Within HSE06 with spin-orbit coupling, Cd2KSb2 (P4/nmm) is found to have a computed bandgap of 0.0 eV. AlMg2AsN4 (Pmn2_1) was studied in r²SCAN, where its ε_STH − ε_VBM equals 0.74 eV and its hole self-trapping energy equals 0.29 eV. Within the study of doping limits (r²SCAN+rVV10, against HSE06's band edges), Zr6CoCl15 (Im-3m) is found to have an n-type pinning energy below the CBM of -0.806 eV and a p-type Fermi level limit above E_v of -0.62 eV. N3SO2F (Cc) was studied in HSE06, where its computed direct band gap equals 6.13 eV. Zn5SeS4 (I-4) was studied in r²SCAN+rVV10, where its density equals 4.45 g/cc, its formation energy with respect to competing phases equals 4 meV atom⁻¹ and its energy of cohesion equals 3.27 eV atom⁻¹. Within RPA, on RPBE's structures, AlNiHf(0001) (P-62m) (sites: 1) is found to have a RPA adsorption energy of F of -2.39 eV. Within r²SCAN, Ti3Hf2Ge4(100) (P2_1/c) is found to have a γ_surf of 1.7 J m-2. Within r²SCAN, Pt6ZrMg (P4/mmm) is found to have a bulk modulus of 222 GPa.